## Ga4Zn3Ca2Si (C222), Li(Ga) defect (site 2 of 3), site fraction 1/12
r2SCAN+SOC results
remark: doubtful: it includes the strain energy of another functional's geometry
ΔE_sub: 0.22 eV

## Al2Co3Hf (P-3m1), Ga(Co) defect (next to 4 Al and 4 Hf), site fraction 1/18
PET-OMat-S (machine-learned potential) results
ΔE_sub: 1.22 eV

## MgCdZn2S4 (I-42m), Al substituting for Zn, 1 in 8
HSE06 results
remark: doubtful: it includes the strain energy of another functional's geometry
ΔE_sub: 1.20 eV

## Pb6Se5 (C2/m), Ga(Pb) defect (site 2 of 2), site fraction 1/18
HSE06 results
remark: doubtful: it includes the strain energy of another functional's geometry
ΔE_sub: 0.39 eV

## AgMnTiS4 (Imma), Pb substituting for Ag, 1 in 4
LDA results
remark: doubtful: it includes the strain energy of another functional's geometry
ΔE_sub: 0.51 eV

## kesterite Cu2ZnSnSe4 (I-4), Rh substituting for Cu (site 2 of 2), 1 in 10
r2SCAN results
remark: doubtful
ΔE_sub: 1.59 eV

## Cu2ZnAsS4 (I-42m), P substituting for S, 1 in 16
LDA results
remark: doubtful: it includes the strain energy of another functional's geometry
ΔE_sub: 0.88 eV

## cubic MoBaO3, Ag(Mo) defect, site fraction 1/8
HSE06 results
remark: doubtful
ΔE_sub: 3.41 eV

## Al5Mo (P6322), Sn(Al) defect (site 2 of 3), site fraction 1/30
HSE06 results
remark: doubtful: it includes the strain energy of another functional's geometry
ΔE_sub: 1.19 eV

## Zn2Ta3N (P4132), C(N) defect, site fraction 1/4
PET-OMAD-S (machine-learned potential) results
ΔE_sub: 1.39 eV

## V2O3F3 (P1), Mo substituting for V (site 1 of 4), 1 in 12
PBEsol results
remark: doubtful: two programs disagree under PBEsol
ΔE_sub: 1.60 eV

## In3Pd4Mg (I4/mmm), Al(Mg) defect, site fraction 1/4
PBEsol results
remark: doubtful
ΔE_sub: -0.06 eV

## L10 titanium monoaluminide, Mo(Al) defect, site fraction 1/16
PBEsol results
ΔE_sub: 0.62 eV

## thortveitite-type dicalcium diarsenate, Ge(As) defect, site fraction 1/6
WC results
remark: doubtful: it includes the strain energy of another functional's geometry
ΔE_sub: 0.43 eV

## Ga3RhLa4 (Pmm2), Sc(La) defect (next to 7 Ga), site fraction 1/16
r2SCAN results
ΔE_sub: 0.38 eV

## ZnRu2La5 (Fmmm), Ba(La) defect (3-fold site), site fraction 1/20
HSE06 results
remark: doubtful: it includes the strain energy of another functional's geometry
ΔE_sub: 0.76 eV

## In2GaPAs2 (P1), Si substituting for P, 1 in 6
HSE06 results
remark: doubtful: it includes the strain energy of another functional's geometry
ΔE_sub: 2.01 eV

## Al3PSb2 (P3m1), Ge(P) defect (site 2 of 2), site fraction 1/8
PBEsol results
ΔE_sub: 1.27 eV

## antiperovskite rubidium auride oxide (Pm-3m), N(O) defect, site fraction 1/7
r2SCAN results
ΔE_sub: 4.96 eV

## Zr2MoB6 (P6/mmm), Sc substituting for Zr, 1 in 12
r2SCAN results
remark: doubtful: it includes the strain energy of another functional's geometry
ΔE_sub: -0.26 eV

## ordered Ba0.5Sr0.5AgP (P-3m1), Ge(P) defect, site fraction 1/8
HSE06 results
remark: doubtful: it includes the strain energy of another functional's geometry
ΔE_sub: 1.47 eV

## Nb3Te (Pm-3n), Sc substituting for Nb, 1 in 24
r2SCAN+SOC results
ΔE_sub: -0.20 eV

## VCo3 (Pm-3m), Hf substituting for V, 1 in 8
PBEsol results
ΔE_sub: 0.15 eV

## RuO2 (P42/mnm), Se substituting for O, 1 in 16
PBEsol results
ΔE_sub: 3.81 eV

## Ni2B (I4/mcm), Mn substituting for Ni, 1 in 16
r2SCAN results
ΔE_sub: -0.02 eV

## alpha-trizinc divanadate, W(Zn) defect (site 2 of 2), site fraction 1/6
mBEEF results
remark: doubtful: it includes the strain energy of another functional's geometry
ΔE_sub: 1.70 eV

## LiNbO2 (P63/mmc), As substituting for O, 1 in 16
vdW-DF results
remark: doubtful: it includes the strain energy of another functional's geometry
ΔE_sub: 7.41 eV

## BiSn3Cu4Ni6 (Cm), Ga(Sn) defect (8-fold site), site fraction 1/9
r2SCAN results
ΔE_sub: -0.57 eV

## Al2Ir2FeMnHf2 (P-4m2), vanadium replacing Mn, site fraction 1/4
SevenNet-0 (machine-learned potential) results
ΔE_sub: 0.20 eV

## Ge13Si (R3), P substituting for Ge (site 5 of 5), 1 in 52
HSE06 results
remark: doubtful
ΔE_sub: 0.82 eV

## TiSiC2 (Pmc21), vanadium replacing Ti, site fraction 1/8
TM results
ΔE_sub: 1.09 eV

## ordered Ga0.5Al0.5BAs2 (Amm2), Si(Al) defect, site fraction 1/4
PET-OMat-S (machine-learned potential) results
ΔE_sub: 1.06 eV